Calculated properties

ordered K0.5Li0.5HO (space group Amm2) by SevenNet-l3i5 (machine-learned potential) -> ΔEf -1.3 eV/atom
Mn1 Pt3 (space group P4/mmm) by DFT-PBEsol (remark: not the ground state) -> ΔEf -0.3 eV/atom
Bi1 Sb1 Se2 Te1 (space group R3m) by revPBE (remark: doubtful: it includes the strain energy of another functional's geometry) -> ΔEf -0.2 eV/atom
BaCaLuAsO6 (space group P4/nmm) by DFT-PBE -> ΔEf -2.6 eV/atom
Mo1 O6 Re1 (space group P2_1/m) by DFT-r2SCAN (remark: doubtful: it includes the strain energy of another functional's geometry) -> ΔEf -1.8 eV/atom
Ag1 Cu1 Sn1 (space group I4/mmm) by PBEsol+D3(BJ) -> ΔEf 0.0 eV/atom
Co5 Fe12 Tm2 (space group R-3m) by DFT-PBE -> ΔEf -0.1 eV/atom
In2 Lu3 P5 (space group C2/m) by DFT-PBEsol (remark: doubtful: it includes the strain energy of another functional's geometry) -> ΔEf -0.9 eV/atom
As2 Nd1 Rh2 (space group P4/nmm) by MACE-MPA-0 (machine-learned potential) -> ΔEf -0.9 eV/atom
La2Ag4TlCd (space group P4/mmm) by DFT-r2SCAN -> ΔEf -0.3 eV/atom
Bi1 Hg1 In2 Mg2 (space group Pm) by MACE-MPA-0 (machine-learned potential) -> ΔEf -0.1 eV/atom
Ga4NPAs2 (space group R3m) by DFT-PBE -> ΔEf -0.2 eV/atom
GeTaCSn (space group P3m1) by DFT-PBEsol -> ΔEf 0.4 eV/atom
TaW2Mo3C6 (space group P3m1) by DFT-PBEsol -> ΔEf -0.3 eV/atom
C1 Fe1 O2 Pb1 (space group P4/mmm) by vdW-DF-C09 -> ΔEf -0.2 eV/atom
Al4 Cu1 Ir1 (space group P4/mmm) by DFT-PBEsol -> ΔEf -0.3 eV/atom